Simulation summary

Calculations on Ga₂O₈V₃ in P6₃mc with DFT (r2SCAN) yield a shear modulus of 89 GPa and a Young's modulus (Y) of 231 GPa.

With DFT (r2SCAN), we obtain for the (010) surface of Ag2MgSiS4 in Pmn21 a valence band maximum below the vacuum level of 5.7 eV.

Calculations on B₄Ti₃ in Immm with DFT (r2SCAN) yield a theoretical density of 4.58 g/cc, a ΔE vs. competing phases of -3 meV per atom, a cohesive energy E_c of 6.54 eV atom⁻¹ and a N(E_F) of 0.30 per eV per atom. Experimentally, it has a density of 4.56 g/cm³ (orthorhombic, theoretical (X-ray) density).

Calculations on In₈Li₂Ni in P4/mmm with DFT (r2SCAN) yield a shear modulus of 20 GPa and a Young's modulus (Y) of 52 GPa.

With r²SCAN+U, we obtain for Co₈HgNb₈O₄₈Sr₁₅ in I4̄ a bulk modulus of 188 GPa.

With DFT (r2SCAN), we obtain for the (21-30) surface of Pa2PtAl3 in P63/mmc a WF of 3.5 eV.

With DFT (r2SCAN), we obtain for a neutral N vacancy in Y4InN3 in P63/mmc a M_tot(with vacancy) − M_tot(pristine) of 0.00 Bohr magnetons.

With DFT (r2SCAN), we obtain for platinum monoboride in R3̄m a bulk modulus of 205 GPa.

Calculations on GdHOS in Pnma with DFT (r2SCAN) yield a V/N of 14 Å3/atom.

With DFT (r2SCAN), we obtain for NaScTiO4 in Pmc21 a V/N of 11 Å3/atom.

With r²SCAN+U+rVV10, we obtain for cesium manganese chloride in R3̄m a calculated min. direct gap of 4.49 eV and a calculated electronic band gap E_g with SOC included of 4.48 eV.

Calculations on Dy2Mn3Si5 in P4/mnc with DFT (r2SCAN) (remark: 4f moments left out; the magnetic order is undecided) yield a largest site-resolved magnetic moment of 2.45 Bohr magnetons, a magnetic polarization J of 0.13 T, an absolute spin polarisation at the Fermi level of 12 % and an energy gain of the FM state over the most stable alternative spin configuration of -60 meV per magnetic atom.

Calculations on potassium at an interstitial site (Kᵢ) in Mg₄SSe₃ in R3m with the study of a defect (r²SCAN+rVV10, against HSE06's band edges) yield a defect formation enthalpy at mid-gap E_F under the growth conditions most favourable to the defect of 1.56 eV and an interstitial formation energy at mid-gap (elemental reference) of 0.83 eV.

Calculations on a (101̄1) slab of Ca₂Ga₂Zn₁₅ in R3̄m with DFT (r2SCAN) yield an E_surf of 1.0 J m-2.

With DFT (r2SCAN), we obtain for YMg4Ga2 in Cmmm a calculated VBM–CBM gap of 0.0 eV.

Calculations on a (112) slab of In₃La₂Sn₃ in Pmmm with DFT (r2SCAN) yield a r2SCAN energy change on adsorption of CO₂ without dissociation of -0.32 eV.

Calculations on scandium arsenide in P6₃/mmc (no spin) with DFT (r2SCAN) yield a theoretical density of 4.71 g/cc, a cohesive energy E_c of 4.96 eV atom⁻¹ and a N(E_F) of 0.117 per eV per atom. Experimentally, ScAs (Fm-3m) has a cohesive energy of 945 kJ/mol (heats of formation).

With r²SCAN+rVV10, we obtain for aluminum monotelluride in I4/mmm a ΔH_f of -0.3 eV atom⁻¹.

With QSGW with the vertex, we obtain for ScSe₂ in C2/m a QP energy gap at the vertex-corrected QSGW level of 1.41 eV and a lowest direct QP bandgap (QSGW incl. vertex correction) of 2.13 eV.

Calculations on NiO₆TeTi in P4₂nm (ion: Cu, by: interstitial, directions: 1) with a learned potential (on structures that it relaxed and DFT didn't) yield a lowest barrier to long-range interstitial Cu migration from a machine-learned interatomic potential of 1.406 eV.

Calculations on Sr3Sc4O9 in R3 with r²SCANh yield a ΔH_f of -3.5 eV atom⁻¹.

With r²SCAN+rVV10, we obtain for a (101) slab of AsCd₂Ge₂P₃ in C2 an E_surf of 0.8 J m-2.

With r²SCAN+U, we obtain for MgO₄V₂ in I4₁/a a surface V_O formation energy of 5.40 eV.

Calculations on GaNiZn in P4/nmm with r²SCAN+rVV10 yield a V/N of 13 Å3/atom.

With DFT (r2SCAN), we obtain for Hf₁₅MnO₃₂ in P1 (remark: the magnetic order is undecided) a magnetization M of 0.1 μ_B/atom.

Calculations on Pd₂Rh₃ in R3̄m with r²SCAN+rVV10 yield a theoretical density of 12.36 g/cc, a ΔE vs. competing phases of 30 meV per atom, a cohesive energy E_c of 5.24 eV atom⁻¹ and a N(E_F) of 1.29 per eV per atom.

Calculations on magnesium orthoborate in Pnnm with hybrid DFT (HSE06) yield a calculated min. direct gap of 7.69 eV.

Calculations on InPd₆Pt in C2/m with DFT (r2SCAN) yield a bulk modulus of 183 GPa.

With hybrid DFT (HSE06), we obtain for Ge₄O₉Sr in P321 a calculated VBM–CBM gap of 5.2 eV.

Calculations on MoS₈W₃ in P6̄m2 with r²SCAN+D4 yield a bulk modulus of 57 GPa.

With DFT (r2SCAN), we obtain for a (0001) slab of LiY₃Zn₂ in P3̄m1 an E_surf of 1.0 J m-2.

With r²SCAN+U, we obtain for GaNi₁₆O₄₈Sn₁₅ in R3 a V/N of 11 Å3/atom.